DFT results

According to PBEsol + Boltzmann transport with a constant mean free path, Ag2ScAl (space group Fm-3m) (r2SCAN structure) (remark: not checked against measurements) has a three-axis-averaged transverse orbital Δρ/ρ(0) at Bℓ = 100 T nm (ℓ the mean free path) of 0.84 %, a three-axis-averaged transverse orbital Δρ/ρ(0) at Bℓ = 1000 T nm (ℓ the mean free path) of 43 %, an orbital Δρ_∥/ρ_0 averaged over three axes at Bℓ = 100 T·nm of 0.32 % and an orbital Δρ_∥/ρ_0 averaged over three axes at Bℓ = 1000 T·nm of 6.1 %. According to r²SCAN + Boltzmann transport with a constant mean free path, YNiSn (space group Pnma) (r2SCAN structure, axes b < a < c) (remark: not checked against measurements) has a three-axis-averaged transverse orbital Δρ/ρ(0) at Bℓ = 100 T nm (ℓ the mean free path) of 2.3 %, a three-axis-averaged transverse orbital Δρ/ρ(0) at Bℓ = 1000 T nm (ℓ the mean free path) of 47 %, an orbital Δρ_∥/ρ_0 averaged over three axes at Bℓ = 100 T·nm of 1.3 % and an orbital Δρ_∥/ρ_0 averaged over three axes at Bℓ = 1000 T·nm of 25 %. At the r²SCAN + Boltzmann transport with a constant mean free path level, LaPt₂Ge₂ (lanthanum platinum germanide) (space group P2₁/c) (r2SCAN-optimized geometry with lattice parameters b < c < a) (remark: not checked against measurements) shows a three-axis-averaged transverse orbital Δρ/ρ(0) at Bℓ = 100 T nm (ℓ the mean free path) of 4.2 %, a three-axis-averaged transverse orbital Δρ/ρ(0) at Bℓ = 1000 T nm (ℓ the mean free path) of 92 %, an orbital Δρ_∥/ρ_0 averaged over three axes at Bℓ = 100 T·nm of 2.2 % and an orbital Δρ_∥/ρ_0 averaged over three axes at Bℓ = 1000 T·nm of 31 %. At the HSE06 + Boltzmann transport with a constant mean free path level, RuSb (ruthenium antimonide) (space group Pnma) (structure optimized with r2SCAN, axes chosen so that c > a > b) (remark: not checked against measurements) shows a three-axis-averaged transverse orbital Δρ/ρ(0) at Bℓ = 100 T nm (ℓ the mean free path) of 0.85 %, a three-axis-averaged transverse orbital Δρ/ρ(0) at Bℓ = 1000 T nm (ℓ the mean free path) of 28 %, an orbital Δρ_∥/ρ_0 averaged over three axes at Bℓ = 100 T·nm of 0.41 % and an orbital Δρ_∥/ρ_0 averaged over three axes at Bℓ = 1000 T·nm of 13 %.